Computed values

Calculations on CaNd3ON3 in P4/mmm, no. 123 (temperature: 600) with scattering in proportion to the density of states in PBE with spin-orbit coupling yield an undoped Seebeck coefficient at 600 K (scattering rate proportional to the DOS) of -85 uV/K.